Calculated properties

Calculations on the reaction [C2H5O]* + Hf(NMe2)4 → NMe2* + [C2H5O]Hf(NMe2)3 (Hf(NMe2)4 = tetrakis(dimethylamido)hafnium) at a full inhibitor layer of ethanol (bound by EtOH + OH* → C2H5O* + H2O; 4.1 per nm²), less one molecule per cell, on amorphous TiO2 surface with an OH density of 4.1 nm⁻² (supercell area 1.46 nm², p_gas = 10 Pa) with transition-state theory on rev-vdW-DF2//r²SCAN+rVV10 (remark: not checked against measurements; in the adsorbed product the ligand only bridges to the surface; one patch of a glass that a learned potential made; with estimated vibrations) yield an Ea for desorption of the gaseous product (Arrhenius, 250 °C) of 1.13 eV and a 250 °C desorption rate constant of the gaseous product, as log10(k/s⁻¹) of 11.2.
With transition-state theory on optB88-vdW//r²SCAN+rVV10, we obtain for the reaction OH* + aniline → NHPh* + H2O on (101) face of α-cristobalite (SiO2) bearing 4.9 single silanol groups per square nanometer (supercell area 1.63 nm², p_gas = 10 Pa) (remark: not checked against measurements) an Ea for desorption of the gaseous product (Arrhenius, 250 °C) of 0.50 eV and a 250 °C desorption rate constant of the gaseous product, as log10(k/s⁻¹) of 11.3.
With transition-state theory on HSE06-D3(BJ)//r²SCAN+rVV10, we obtain for the reaction C3H7Cl2Si* + H2 → C3H8Cl2Si + H* at a full inhibitor layer of trichloro(propyl)silane (bound by Si(nPr)Cl3 + H* → SiC3H7Cl2* + HCl; 2.7 per nm²) on amorphous Al2O3 surface with an OH density of 7.2 nm⁻² (supercell area 1.11 nm², p_gas = 10 Pa) (remark: r2SCAN+rVV10 missed its lab check on layers' densities and losses; one patch of a glass that a learned potential made; other bonds change too; the slab has a lower form) an Ea for desorption of the gaseous product (Arrhenius, 250 °C) of 0.90 eV and a 250 °C desorption rate constant of the gaseous product, as log10(k/s⁻¹) of 9.7.
With transition-state theory on r²SCAN+rVV10, we obtain for the reaction O-H* + TiCl4 → O-TiCl3* + HCl on amorphous HfO2 surface with an OH density of 6.7 nm⁻² (supercell area 1.19 nm², p_gas = 10 Pa) (remark: not checked against measurements; one patch of a glass that a learned potential made) an Ea for desorption of the gaseous product (Arrhenius, 250 °C) of 0.20 eV, a log10(ν_des / s⁻¹) of the gaseous product at 250 °C of 14.6 and a 250 °C desorption rate constant of the gaseous product, as log10(k/s⁻¹) of 12.6.
With transition-state theory on optB88-vdW//r²SCAN+rVV10, we obtain for the reaction O-H* + SiMe2(NMe2)2 → O-SiMe2(NMe2)* + HNMe2 (SiMe2(NMe2)2 = bis(dimethylamino)dimethylsilane) on β-Si3N4(0001) with 6.0 OH/nm² and 6.0 NH/nm² (supercell area 1.50 nm², p_gas = 10 Pa) (remark: not checked against measurements; the slab has a lower form) an Ea for desorption of the gaseous product (Arrhenius, 250 °C) of 0.89 eV and a 250 °C desorption rate constant of the gaseous product, as log10(k/s⁻¹) of 8.0.
With transition-state theory on HSE06-D3(BJ)//r²SCAN+rVV10, we obtain for the reaction O-H* + MoOF4 → O-MoOF3* + HF on amorphous Ta2O5 surface with an OH density of 4.7 nm⁻² (supercell area 1.27 nm², p_gas = 10 Pa) (remark: not checked against measurements; one patch of a glass that a learned potential made; the slab has a lower form; with estimated vibrations) an Ea for desorption of the gaseous product (Arrhenius, 250 °C) of 0.63 eV and a 250 °C desorption rate constant of the gaseous product, as log10(k/s⁻¹) of 11.3.
Calculations on the reaction [C6H6N]* + Hf(NMe2)4 → NMe2* + [C6H6N]Hf(NMe2)3 (Hf(NMe2)4 = tetrakis(dimethylamido)hafnium) at a full inhibitor layer of aniline (bound by aniline + OH* → C6H6N* + H2O; 3.6 per nm²), less one molecule per cell, on wurtzite CoO(0001) with 5.7 bridging OH per nm² (a model of cobalt's native oxide) (1.40 nm² cell, gas at 10 Pa) with transition-state theory on r²SCAN+rVV10 (remark: not checked against measurements; in the adsorbed product the ligand only bridges to the surface; with estimated vibrations) yield an Ea for desorption of the gaseous product (Arrhenius, 250 °C) of 1.17 eV, a log10(ν_des / s⁻¹) of the gaseous product at 250 °C of 21.0 and a 250 °C desorption rate constant of the gaseous product, as log10(k/s⁻¹) of 9.7.
Calculations on the reaction [C4H10O3P]H* + Hf(NMe2)4 → [C4H10O3P]Hf(NMe2)3* + HNMe2 (Hf(NMe2)4 = tetrakis(dimethylamido)hafnium) at a full inhibitor layer of butylphosphonic acid (bound by BuPO3H2 + OH* → PC4H10O3* + H2O; 4.5 per nm²) on hydroxylated monoclinic ZrO2(-111), with 4.5 bridging OH per nm² (1.33 nm² cell, gas at 10 Pa) with transition-state theory on rev-vdW-DF2//r²SCAN+rVV10 (remark: not checked against measurements; a product has no bond to the surface, and might desorb; other bonds change too; the reference layer relaxed to a lower form; the separated products may be too high; with estimated vibrations) yield an Ea for desorption of the gaseous product (Arrhenius, 250 °C) of 0.56 eV and a 250 °C desorption rate constant of the gaseous product, as log10(k/s⁻¹) of 11.5.
Calculations on the reaction MoO2Cl* + H2 → MoHO2* + HCl on amorphous WO3 with 4.1 OH per nm² (a model of tungsten's native oxide), carrying the product of O-H* + MoO2Cl2 → O-MoO2Cl* + HCl (supercell area 1.46 nm², p_gas = 10 Pa) with transition-state theory on HSE06-D3(BJ)//r²SCAN+rVV10 (remark: not checked against measurements; one patch of a glass that a learned potential made; the precursor's own reaction is doubtful) yield an Ea for desorption of the gaseous product (Arrhenius, 250 °C) of 0.21 eV and a 250 °C desorption rate constant of the gaseous product, as log10(k/s⁻¹) of 12.5.
With transition-state theory on optB88-vdW//r²SCAN+rVV10, we obtain for the reaction O-H* + SiMe3(NMe2) → O-SiMe3* + HNMe2 (SiMe3(NMe2) = (dimethylamino)trimethylsilane) on hydroxylated (0001) face of hexagonal La2O3 at an areal OH density of 10.0 nm⁻² (supercell area 1.20 nm², p_gas = 10 Pa) (remark: not checked against measurements; the slab has a lower form; the surface has many forms, and lower ones may exist) an Ea for desorption of the gaseous product (Arrhenius, 250 °C) of 0.62 eV and a 250 °C desorption rate constant of the gaseous product, as log10(k/s⁻¹) of 10.3.
With transition-state theory on rev-vdW-DF2//r²SCAN+rVV10, we obtain for the reaction O-H* + AlMe2(OiPr) → O-AlMe2* + iPrOH (AlMe2(OiPr) = isopropoxodimethylaluminium) on Cu2O(100) model of the Cu native oxide, with 5.6 bridging OH sites per nm² (supercell area 1.43 nm², p_gas = 10 Pa) (remark: not checked against measurements) an Ea for desorption of the gaseous product (Arrhenius, 250 °C) of 1.06 eV and a 250 °C desorption rate constant of the gaseous product, as log10(k/s⁻¹) of 7.1.